HfCs2Te3O12 [#166]
functional: r2SCAN meta-GGA
splitting of the top two valence bands: 0.00 eV

CuMgCa4 [#216]
functional: r2SCAN meta-GGA
number of 3d electrons per copper atom in filled states: 9.9
band center ε_3d − EF of occupied Cu states: -2.92 eV